Formula	Symmetry	Functional	γ_surf [J/m^2]
Ag1 Zn3(10-12) surface	P-6m2	r²SCAN	0.97